Calculated properties

BN (boron nitride) (F-43m), PKA on the B sublattice, bonded to 4 N, 184-atom cell at 0 K, kicked along [0.34 0.92 -1], 49° from pointing at a bonded neighbour, on a line that passes 0.6 Å from the B atom 2.5 Å ahead
functional: r2SCAN molecular dynamics
remark: not checked against measurements; from the kinematics of one head-on collision with a free atom
minimum incident H ion energy to transfer the threshold displacement energy (any surviving defect): 227 eV
minimum incident He ion energy to transfer the threshold displacement energy (any surviving defect): 89.8 eV
minimum incident B ion energy to transfer the threshold displacement energy (any surviving defect): 70.8 eV
minimum incident F ion energy to transfer the threshold displacement energy (any surviving defect): 76.6 eV
minimum incident Ar ion energy to transfer the threshold displacement energy (any surviving defect): 106 eV
minimum incident As ion energy to transfer the threshold displacement energy (any surviving defect): 161 eV

Si2N2O (disilicon dinitride oxide), PKA on the Si sublattice, sinoite structure, axes c < b < a, bonded to 3 N and 1 O, 200-atom cell at 0 K, kicked about 3° off the line of one of its bonds, towards that neighbour, 3° from pointing at a bonded neighbour, 97° from the c axis, on a line that passes 0.1 Å from the O atom 1.6 Å ahead
functional: r2SCAN molecular dynamics
remark: this method missed its lab check in oxides; from the kinematics of one head-on collision with a free atom
minimum incident H ion energy to transfer the threshold displacement energy (any surviving defect): 232 eV
minimum incident He ion energy to transfer the threshold displacement energy (any surviving defect): 71.2 eV
minimum incident B ion energy to transfer the threshold displacement energy (any surviving defect): 38.7 eV
minimum incident F ion energy to transfer the threshold displacement energy (any surviving defect): 32.3 eV
minimum incident Ar ion energy to transfer the threshold displacement energy (any surviving defect): 32.1 eV
minimum incident As ion energy to transfer the threshold displacement energy (any surviving defect): 39.2 eV